Within r2SCAN, Li3VTe4 (space group P-43m) is found to have a formation energy of -0.74 eV/atom. Pt2Mo-type MoNi2 was studied in RPA@r2SCAN, where its formation energy equals -0.03 eV/atom.